At the PBEsol level, TiMoN (P3m1) shows a bulk modulus K of 247 GPa.